{"compound": "Ni2P2Se3S3", "space_group": "P1", "method": "r2SCAN+rVV10", "P–S nearest-neighbor distance [Å]": 2.04, "P–Se nearest-neighbor distance [Å]": 2.19, "Ni–S nearest-neighbor distance [Å]": 2.43}
{"compound": "Sc5CoAg2", "space_group": "Pbam", "method": "DFT-r2SCAN", "Sc–Co nearest-neighbor distance [Å]": 2.49, "Sc–Ag nearest-neighbor distance [Å]": 2.80}
{"compound": "Zr2Mo3Ge4", "space_group": "P21/c", "method": "DFT-r2SCAN", "Mo–Ge nearest-neighbor distance [Å]": 2.52, "Zr–Ge nearest-neighbor distance [Å]": 2.76}
{"compound": "Na3Sr2PaO6", "space_group": "C2/m", "method": "DFT-r2SCAN", "Pa–O nearest-neighbor distance [Å]": 2.19, "Na–O nearest-neighbor distance [Å]": 2.46, "Sr–O nearest-neighbor distance [Å]": 2.50}
{"compound": "ScNbCr4", "space_group": "F-43m", "method": "DFT-r2SCAN", "minimum Cr–Cr interatomic distance [Å]": 2.51, "Nb–Cr nearest-neighbor distance [Å]": 2.94, "Sc–Cr nearest-neighbor distance [Å]": 2.94}
{"compound": "Zr2Ni9Cu", "space_group": "P4/mmm", "method": "DFT-r2SCAN", "Ni–Cu nearest-neighbor distance [Å]": 2.46, "minimum Ni–Ni interatomic distance [Å]": 2.46, "Zr–Ni nearest-neighbor distance [Å]": 2.60}
{"compound": "Sr2IrSi", "space_group": "Amm2", "method": "DFT-r2SCAN", "Ir–Si nearest-neighbor distance [Å]": 2.32, "Sr–Si nearest-neighbor distance [Å]": 3.17, "Sr–Ir nearest-neighbor distance [Å]": 3.18}
{"compound": "RbNa4Br5", "space_group": "C2/m", "method": "r2SCAN+rVV10", "Na–Br nearest-neighbor distance [Å]": 2.90, "Rb–Br nearest-neighbor distance [Å]": 3.25}
{"compound": "TiCr3Pd12", "space_group": "P4/mmm", "method": "DFT-r2SCAN", "Cr–Pd nearest-neighbor distance [Å]": 2.73, "minimum Pd–Pd interatomic distance [Å]": 2.73, "Ti–Pd nearest-neighbor distance [Å]": 2.73}
{"compound": "La2Mg4CoPt", "space_group": "Amm2", "method": "DFT-r2SCAN", "Mg–Co nearest-neighbor distance [Å]": 2.79, "Mg–Pt nearest-neighbor distance [Å]": 2.79, "La–Co nearest-neighbor distance [Å]": 2.95, "La–Pt nearest-neighbor distance [Å]": 2.99}
{"compound": "Na2Li2PaS4", "space_group": "C2/m", "method": "DFT-r2SCAN", "Li–S nearest-neighbor distance [Å]": 2.42, "Pa–S nearest-neighbor distance [Å]": 2.75, "Na–S nearest-neighbor distance [Å]": 2.86}
{"compound": "BaAl2GeS6", "space_group": "P1", "method": "DFT-r2SCAN", "Ge–S nearest-neighbor distance [Å]": 2.21, "Al–S nearest-neighbor distance [Å]": 2.22, "Ba–S nearest-neighbor distance [Å]": 3.44}
{"compound": "Sr2Ir2Ga", "space_group": "C2/c", "method": "DFT-r2SCAN", "Ir–Ga nearest-neighbor distance [Å]": 2.57, "Sr–Ir nearest-neighbor distance [Å]": 3.11}
{"compound": "Pd12Pt6Sn", "space_group": "R-3", "method": "DFT-r2SCAN", "Pd–Pt nearest-neighbor distance [Å]": 2.74, "Pd–Sn nearest-neighbor distance [Å]": 2.78}
{"compound": "Ba3Fe2TiO8", "space_group": "Ama2", "method": "r2SCAN+U", "Fe–O nearest-neighbor distance [Å]": 1.86, "Ti–O nearest-neighbor distance [Å]": 1.95, "Ba–O nearest-neighbor distance [Å]": 2.63}
{"compound": "SrPtSb", "space_group": "I41md", "method": "r2SCAN+rVV10", "Pt–Sb nearest-neighbor distance [Å]": 2.61, "Sr–Pt nearest-neighbor distance [Å]": 3.42}
{"compound": "Zn3Sb2 (trizinc diantimonide)", "space_group": "P-421m", "method": "DFT-r2SCAN", "Zn–Sb nearest-neighbor distance [Å]": 2.63}
{"compound": "Ho3Pd4Ge4", "space_group": "Immm", "method": "DFT-r2SCAN", "Pd–Ge nearest-neighbor distance [Å]": 2.56, "Ho–Ge nearest-neighbor distance [Å]": 2.99}
{"compound": "Ca2Ti2O5Se2", "space_group": "C2/m", "method": "DFT-r2SCAN", "Ti–O nearest-neighbor distance [Å]": 1.79, "minimum Se–Se interatomic distance [Å]": 2.34, "Ca–O nearest-neighbor distance [Å]": 2.35}
{"compound": "BaPt2Ga3", "space_group": "Cmcm", "method": "DFT-r2SCAN", "Pt–Ga nearest-neighbor distance [Å]": 2.54, "minimum Ga–Ga interatomic distance [Å]": 2.60, "Ba–Ga nearest-neighbor distance [Å]": 3.43}
{"compound": "VRu2Pt", "space_group": "P4/mmm", "method": "DFT-r2SCAN", "Ru–Pt nearest-neighbor distance [Å]": 2.69, "V–Ru nearest-neighbor distance [Å]": 2.69}
{"compound": "BaSr8", "space_group": "C2/m", "method": "DFT-r2SCAN", "minimum Sr–Sr interatomic distance [Å]": 4.15, "Ba–Sr nearest-neighbor distance [Å]": 4.23}
{"compound": "Hf5ZrRu4", "space_group": "P4/mmm", "method": "DFT-r2SCAN", "Hf–Ru nearest-neighbor distance [Å]": 2.79, "Hf–Zr nearest-neighbor distance [Å]": 3.12}
{"compound": "Y5Ni2Sb", "space_group": "I4/mcm", "method": "DFT-r2SCAN", "minimum Ni–Ni interatomic distance [Å]": 2.84, "Y–Ni nearest-neighbor distance [Å]": 2.86, "Y–Sb nearest-neighbor distance [Å]": 3.26}